wurtzite GaN in P63mc | HSE06@PBE | calculated minimum direct band gap 2.927 eV; vs experiment: band gap = 3.44 eV (2H, direct)
LiBeAs in P4/nmm, no. 129 | HSE06@PBE | calculated minimum direct band gap 1.950 eV